Computed values

| formula | symmetry | system | functional | remark | result |
|---|---|---|---|---|---|
| bare (111) face of copper | - | RuO4 adsorbed on a full inhibitor layer of butanoic acid (bound by nPrCOOH → C4H7O2* + ½ H2; 6.1 per nm²), simulation cell cross-section 1.48 nm² | transition-state theory on r²SCAN+rVV10 | not checked against measurements; it binds more strongly between the inhibitors; the adsorbed precursor is ionized, so this holds only at about one per cell; with estimated vibrations | Arrhenius activation energy of molecular desorption (250 °C) 0.66 eV; log10 of the prefactor of molecular desorption in s⁻¹ (250 °C) 15.4; log10 of the rate constant of molecular desorption in s⁻¹ (150 °C) 7.5; log10 of the rate constant of molecular desorption in s⁻¹ (250 °C) 9.0; log10 of the rate constant of molecular desorption in s⁻¹ (350 °C) 10.1 |
| N-doped amorphous In-Ga-O (one N_O, In:Ga = 3:1) | - | O site with Ga–O = 2.01 Å and In–O = 2.07, 2.08, 2.28 Å before defect formation, EF = E_CBM, chemical potentials from ½N2 and ½O2 | DFT-r2SCAN | a learned potential made the glass; not checked against measurements, and a related check on crystals missed; a single hole may be bound too weakly; one site in one model | formation energy (charge 0) 4.83 eV |
| AlCl2F(a) → AlCl2(a) + F(a) on RhAl(110)-Al/Rh | - | - | harmonic transition-state theory on r²SCAN+rVV10//rev-vdW-DF2 | the same calculation in rev-vdW-DF2 missed its lab check on barriers | log10 of the forward rate constant in s⁻¹ (200 °C) 4.2; log10 of the forward rate constant in s⁻¹ (300 °C) 5.8; log10 of the forward rate constant in s⁻¹ (400 °C) 7.0; log10 of the backward rate constant in s⁻¹ (300 °C, per site at unit coverages) 10.9; log10 of the reaction probability per collision from the gas (300 °C) 0.0 |
| aqueous cleavage of the Si-H bond of SiH-H on an edge of a ten-atom cage cut from silicon and capped with H, as on a (100) face (a cluster model of silicon) by HF2⁻ | - | explicit solvation by 3 further H2O, 1 mol dm⁻³ etchant, by an associative mechanism | ωB97M-V/SMD//B3LYP-D4 | this method missed its lab check; a structure keeps a stray imaginary mode; the vibrations don't confirm a saddle; B3LYP-D4 and ωB97M-V disagree, so the saddle may be misplaced | gas-phase electronic part of the Gibbs energy barrier at 25 °C -16.7 kJ/mol; continuum solvation part of the Gibbs energy barrier at 25 °C 62.6 kJ/mol; zero-point part of the Gibbs energy barrier at 25 °C 2.6 kJ/mol; thermal enthalpy part of the Gibbs energy barrier at 25 °C 6.8 kJ/mol; entropic (-TΔS) part of the Gibbs energy barrier at 25 °C 40.9 kJ/mol |
| Cr single atom on suspended monolayer h-BN with a single V_N defect | - | at the first-order saddle point of the penetration path | r²SCAN+rVV10 | - | height above the sheet's mid-plane -0.53 Å; Bader charge of Cr 0.99 e; Hirshfeld moment of Cr 2.43 μB; net spin moment 3 μB; shortest Cr-N distance 1.88 Å; shortest Cr-B distance 1.95 Å |
| InGaZnO4 | P2/m, No. 10 | pair made of a Ga vacancy defect and Al incorporated on the Ga sublattice, Ga and Zn ordered in rows, charge -2, spin 1/2, about Cs symmetry, nucleus: In with 6 O at 2.16 to 2.24 Å, 3.08 Å from the atom with the most spin | r²SCAN on HSE06 geometries | the isotropic part lacks core polarization | isotropic ¹¹⁵In hyperfine coupling a -11.1 MHz; axial ¹¹⁵In hyperfine coupling b (A∥ = a + 2b) -0.54 MHz |
| hydroxylated monoclinic HfO2(-111), with 2.3 terminal OH and 2.3 bridging OH per nm² | - | surface O atom (bonded to 3 Hf, and to Hf of the adsorbate; 1.2 Å below the adsorbate-free surface's top heavy atom) beside the adsorbed product of the step O-Hf(C5H5)(NMe2)2* + O3 → O-Hf(NMe2)2(C5H5O3)* (earlier: HfCp(NMe2)3 binds at O-H and loses NMe2 as HNMe2), coverage 0.76 per nm² | r²SCAN+rVV10 | the product may have lower forms | shortest bond length O-Hf 2.21 Å; longest bond length O-Hf 2.29 Å; bond length O-Hf (to the adsorbate) 2.16 Å |
| beta-Si3N4 | P63/m | Be on Si's site, charge -2 | DFT-HSE06 | - | distance from Be to N (the nearest N) 1.73 Å; stretching force constant between Be and N (the nearest N) 4.1 eV/Å²; distance from Be to N (the 2nd nearest N) 1.74 Å; stretching force constant between Be and N (the 2nd nearest N) 3.7 eV/Å²; distance from Be to N (the 3rd to 4th nearest N) 1.75 Å; stretching force constant between Be and N (the 3rd to 4th nearest N) 3.4 eV/Å² |
| F adsorbed on free-standing single-layer GaTe | - | - | DFT-HSE06 | the same atoms are lower as another defect; such values missed their lab check | transition level above valence band (+1/0) 1.03 eV; transition level below conduction band (+1/0) 1.14 eV; transition level relative to the vacuum level (+1/0) -4.69 eV; transition level above valence band (0/-1) 1.17 eV; transition level below conduction band (0/-1) 1.01 eV; transition level relative to the vacuum level (0/-1) -4.56 eV |
| α-In2Se3-type Ga2Se3 monolayer | - | +4% equibiaxial strain, uniform 180° polarization switching, no cell relaxation | DFT-r2SCAN | not checked against measurements; rough | barrier out of a deeper well on the path 77 meV per 5-atom cell |
| adsorbate-free rutile SnO2(110) | - | etch step Cl2(g) → Cl (on 1 O) + Cl (on 1 Sn) (Cl2 breaking its Cl-Cl bond), supercell cross-section 1.29 nm² | RPBE//r²SCAN+rVV10 | not checked against measurements; sensitive to the slab's thickness | activation barrier (from the adsorbed state) 0.29 eV; transition-state energy (relative to the separated reactants) 0.25 eV; reverse barrier 0.57 eV |
| a-In–Ga–Zn–O with cation ratio In:Ga:Zn = 1:3:2 | - | Zn atom (bonded to 4 O; 3.34 Å from the defect) at interstitial H (charge +1; as a hydroxyl; nearest metals Zn at 2.4 Å, In at 2.5 Å, In at 2.8 Å, Ga at 2.9 Å and Zn at 2.9 Å) | DFT-r2SCAN | such values missed their lab check; a learned potential made the glass | quadrupole coupling C_Q of ⁶⁷Zn 16.7 MHz; field-gradient asymmetry η 0.76 |
| vacant O site near the boundary between non-crystalline ZrO2 and non-crystalline Al2O3 | - | mixed Al/Zr coordination (3 Al, 1 Zr), 2.0 Å inside a-Al2O3 from interface 2 | HISS | one site in one model; includes a wider rearrangement of the stack; not converged with the cell's size; a lower structure may be missing; the same calculation in HSE06 missed its lab check | transition level above valence band of amorphous ZrO2 (+2/0) 4.54 eV |
| TiAlN2 | I41/amd, No. 141 | H at a vacancy trap on the N sublattice, hydrogen with 3 Ti and 3 Al in its coordination shell | r²SCAN+rVV10 on rescaled r²SCAN geometries | not checked against measurements | binding energy of interstitial H to the vacancy (positive if they attract, without zero-point energy) 2.54 eV; binding energy of interstitial H to the vacancy (positive if they attract, with zero-point energy from r2SCAN) 2.66 eV |
| bare α-Al2O3(0001) | - | surface O atom (bonded to 2 Al, and to Mo of the adsorbate; 0.1 Å below the adsorbate-free surface's top heavy atom) beside the adsorbed product of the step MoCl5 → MoCl4* + Cl*, coverage 0.73 per nm² | PBEsol ΔSCF on r²SCAN+rVV10 geometries | its lab check passed, but had no case like this; the product may have lower forms | core-level O 1s binding energy (from the vacuum level of the adsorbate-free surface, calibrated to one measured line) 535.76 eV; core-level O 1s binding-energy shift (relative to the substrate's own line) 0.29 eV |
| interstitial H in a stack of orthorhombic Hf0.5Zr0.5O2 between W(001) electrodes with 6.0 more O per nm² | - | 8.5 Å from the electrode's outer plane at interface 2, in the orthorhombic Hf0.5Zr0.5O2, 7.5×10¹³ per cm² | DFT-r2SCAN | one site in one model | charge state at the electrode's Fermi level 1 e; number of Bader electrons that the electrode gains from the defect 0.38; Bader charge of the H atom 0.57 e; length of the H atom's shortest bond, to O 0.970 Å |
| bare Si(100), with buckled dimers (p(2×2)) | - | reaction BCl3 → BCl2* + Cl*, 1.18 nm² cell, gas at 10 Pa | transition-state theory on HSE06-D3(BJ)//r²SCAN+rVV10 | r2SCAN+rVV10 missed its lab check on sticking probabilities; no saddle was found | log10 of the forward rate per site in s⁻¹, ignoring the reverse reaction (250 °C) 4.3 |
| (2×1)-reconstructed Ge(100) surface with each dimer atom capped by a single H | - | gain peak (mostly the antisymmetric C-H stretch of CH3 bonded to N) in the infrared difference spectrum (after less before, reacting groups only, field normal to the surface, 20 cm-1 line width) of the step Ge-H* + SiMe3(NMe2) → Ge-NMe2* + SiHMe3, supercell cross-section 1.3 nm² | r²SCAN+rVV10 | not checked against measurements; this method's intensities are noisy on Si and Ge, and weak ones by twofold or more; the product may have lower forms | infrared intensity gained (per cell, as that of one line of the same height) 15 km/mol |
| surface reaction cyclo[BBB](ads) → BBB(ads) on Ru(10-15) | - | - | r²SCAN+rVV10//rev-vdW-DF2 | not checked against measurements | reaction energy (each species adsorbed separately) -0.53 eV |
| the gas-phase dissociation GeH2(NCMe) → GeH2 + MeCN | - | NCMe: acetonitrile | CCSD(T)//ωB97X-D3(BJ) | not checked against measurements | bond dissociation energy at 0 K 0.63 eV |
| gaseous AlH(NMe2)2⁺ | - | doublet, cation of: bis(dimethylamido)hydridoaluminium | ωB97X-D3(BJ) | - | zero-point energy 4.667 eV |
| (101)-oriented alpha-cristobalite SiO2 with 4.9 Q3 Si-OH surface sites per nm² | - | band of the Si-O stretch of OH bonded to Si (mixed with the bend of OH bonded to Si; motion of the slab's own bonds; 4 modes per cell) at the reacting site before the step O-H* + Hf(NEtMe)4 → O-Hf(NEtMe)3* + HNEtMe, supercell cross-section 1.6 nm² | DFT-PBEsol | not checked against measurements | infrared intensity (per cell, field normal to the surface) 300 km/mol |
| Mo self-diffusion along the coincidence interface of Mo(110) with N-terminated wurtzite AlN(000-1) | - | 6:5 surface unit cells, twist angle 19.5°, in-plane strain in AlN of 1.4% and -0.6% | RPBE | the same calculation in r2SCAN missed its lab check; an idealized interface | activation energy including any defect formation (along [-111]) 1.69 eV; activation energy including any defect formation (along [1-12]) 1.69 eV; activation energy in the easiest direction minus the bulk's -2.26 eV |
| 3C-SiC | F-43m, No. 216 | Cr incorporated on the C sublattice, defect charge +1, 2S = 3, off-center Cr (vacancy-interstitial-like geometry), phonon-carrier scattering not included | HSE06 (partly with r²SCAN force constants) + T-matrix and Boltzmann transport | the same calculation in r2SCAN missed its lab check on dopants that give free carriers; the defect's scattering is probably a little low; leaves out scattering by the defect's spin or reorientation; may not be converged in the phonon mesh | threshold defect concentration (lowering the lattice thermal conductivity at 300 K by 10%) 1.9e+18 cm⁻³; threshold defect concentration (lowering the lattice thermal conductivity at 300 K by 50%) 3.3e+19 cm⁻³ |